Simulation summary

| compound | symmetry | case | method | remark | result |
|---|---|---|---|---|---|
| A15 Nb₃Si | Pm-3n | tin substitutional on silicon, on 1 of 8 sublattice sites | r²SCAN+D3(BJ) | - | density of states within about 0.4 eV of the Fermi energy 0.996 states/eV per atom |
| orthorhombic Ti₂Cr₂CuTe₈ | Imm2 | - | r2SCAN | - | density of states within about 0.4 eV of the Fermi energy 0.322 states/eV per atom; spin polarisation of the electronic states near the Fermi level 20.20 %; maximum local spin moment 3.205 μB; energy of mixing ΔE_mix (reference states: Ti₄CuTe₈ and Cr₄CuTe₈, both in space group F-43m) -9.796 meV per atom |
| trigonal Sr₆RhPt | P-31c | aluminum substitutional on platinum, on 1 of 4 sublattice sites | r2SCAN | - | density of states within about 0.4 eV of the Fermi energy 0.668 states/eV per atom |
| monoclinic PtPd₃Te₈ | C2/m | phosphorus substitutional on tellurium (site 2 of 3), on 1 of 24 sublattice sites | HSE06 | - | density of states within about 0.4 eV of the Fermi energy 0.341 states/eV per atom |
| tetragonal Ir₂PtCuAl₈ | P422 | - | SCAN | - | density of states within about 0.4 eV of the Fermi energy 0.393 states/eV per atom |
| cubic MgCo | Fd-3m | neutral cobalt monovacancy (site 1 of 2), supercell of 24 atoms | HSE06 | - | density of states within about 0.4 eV of the Fermi energy 0.308 states/eV per atom; spin polarisation of the electronic states near the Fermi level -8.07 %; total spin magnetic moment of the cell 20.62 μB; maximum local spin moment 2.144 μB |
| tetragonal Ti₂WSi₂ | P4/mbm | neutral silicon monovacancy, supercell of 30 atoms | HSE06 | - | density of states within about 0.4 eV of the Fermi energy 0.352 states/eV per atom |
| monoclinic ordered Cs₀.₅K₀.₅PbBi | Cm | arsenic substitutional on bismuth, on 1 of 12 sublattice sites | vdW-DF-cx | - | density of states within about 0.4 eV of the Fermi energy 0.152 states/eV per atom |
| cubic Cs₂KTiF₆ | Fm-3m | neutral copper interstitial defect, supercell of 30 atoms | SOGGA11 | - | density of states within about 0.4 eV of the Fermi energy 0.358 states/eV per atom; spin polarisation of the electronic states near the Fermi level 80.99 %; total spin magnetic moment of the cell 2.001 μB; maximum local spin moment 0.751 μB |
| tetragonal Zr₄Ti₇VMo₄ | I4/mmm | intermediate pair | HSE06 | - | density of states within about 0.4 eV of the Fermi energy 1.021 states/eV per atom |
| trigonal aluminum diboride | P-3m1 | rhenium substitutional on aluminum, on 1 of 18 sublattice sites | HSE06 | - | density of states within about 0.4 eV of the Fermi energy 0.115 states/eV per atom |
| Hf5Co2Au | I4/mcm | - | HSE06 | - | density of states within about 0.4 eV of the Fermi energy 0.636 states/eV per atom |
| Hf2CuAs4 | P-4m2 | neutral Cu vacancy, 28-atom cell | HSE06 | - | density of states within about 0.4 eV of the Fermi energy 0.181 states/eV per atom |
| V₂Te₃ | - | bismuth substitutional on tellurium (site 1 of 3) in a sheet, 8.33% Bi substitution | r²SCAN+SOC | - | density of states within about 0.4 eV of the Fermi energy 0.512 states/eV per atom |
| monoclinic ScPdNiSi₃ | C2/m | - | HSE06 | - | density of states within about 0.4 eV of the Fermi energy 0.298 states/eV per atom |
| orthorhombic Ti₂BN | Cmcm | neutral boron-on-nitrogen antisite defect, supercell of 32 atoms | PBEsol | - | density of states within about 0.4 eV of the Fermi energy 0.343 states/eV per atom |
| AgCuAu2Sn2 | C2/m | - | PBEsol | - | density of states within about 0.4 eV of the Fermi energy 0.317 states/eV per atom |
| monoclinic Pt₅Ge | C2/m | - | PBEsol | - | density of states within about 0.4 eV of the Fermi energy 0.780 states/eV per atom; polycrystalline shear modulus in the Voigt-Reuss-Hill approximation 57.98 GPa; polycrystalline Young's modulus (Hill) 161.5 GPa; ν_H 0.393; polycrystalline longitudinal sound velocity 4.129 km/s; polycrystalline shear wave velocity 1.735 km/s |
| tetragonal Ti₄WIn₃ | P4/mmm | neutral tungsten monovacancy, supercell of 32 atoms | HSE06 | - | density of states within about 0.4 eV of the Fermi energy 0.549 states/eV per atom |
| Cu3Au-type PdCu₃ | - | lutetium substitutional on palladium, on 1 of 8 sublattice sites | r2SCAN | - | density of states within about 0.4 eV of the Fermi energy 0.335 states/eV per atom |
| ScTiIrNi | F-43m | - | HSE06 | - | density of states within about 0.4 eV of the Fermi energy 0.577 states/eV per atom |
| monoclinic ScTiPd₃Au₄ | Cm | - | r2SCAN | - | density of states within about 0.4 eV of the Fermi energy 0.479 states/eV per atom; energy of mixing ΔE_mix (reference states: Sc₂Pd₃Au₄ and Ti₂Pd₃Au₄, both in space group C2/m) 2.793 meV per atom |
| tetragonal LaZnRhGe₂ | I-4m2 | neutral carbon interstitial defect, supercell of 25 atoms | SG4 | - | density of states within about 0.4 eV of the Fermi energy 0.434 states/eV per atom |
| orthorhombic Cu₃ZnAl₂ | Imma | neutral aluminum-on-zinc antisite defect, supercell of 24 atoms | LDA | - | density of states within about 0.4 eV of the Fermi energy 0.212 states/eV per atom |
| 6R-tantalum diselenide | - | phosphorus substitutional on selenium (site 4 of 4), 6.25% P substitution | rev-vdW-DF2 | doubtful: the cells may differ in a second way, such as a distortion that only some of them made, so their differences needn't come from the stated change | density of states within about 0.4 eV of the Fermi energy 0.532 states/eV per atom |
| rhombohedral Mg₅Al₉ | R-3m | neutral aluminum monovacancy (site 3 of 3), supercell of 56 atoms | LAK | - | density of states within about 0.4 eV of the Fermi energy 0.381 states/eV per atom |
| trigonal ordered Zr₀.₅Ti₀.₅NbN₂ | P3m1 | - | HSE06 | - | density of states within about 0.4 eV of the Fermi energy 0.222 states/eV per atom |
| triclinic Ni₅Sb₂ | P-1 | bismuth substitutional on antimony (10-fold site), on 1 of 8 sublattice sites | rev-vdW-DF2 | - | density of states within about 0.4 eV of the Fermi energy 0.781 states/eV per atom |
| tetragonal LaIrSiN | P4/nmm | phosphorus substitutional on nitrogen, on 1 of 8 sublattice sites | v2-sregTM | - | density of states within about 0.4 eV of the Fermi energy 0.297 states/eV per atom |
| monoclinic Pt₄Ni₃Ga | C2/m | - | PBEsol | - | density of states within about 0.4 eV of the Fermi energy 1.185 states/eV per atom; spin polarisation of the electronic states near the Fermi level -31.58 %; maximum local spin moment 0.643 μB |
| Zr2Ni3Sn2 | R3m | - | mTASK | - | density of states within about 0.4 eV of the Fermi energy 0.422 states/eV per atom |
| tetragonal WCoGe₂Si₂ | P4/mmm | - | r2SCAN | - | density of states within about 0.4 eV of the Fermi energy 0.298 states/eV per atom |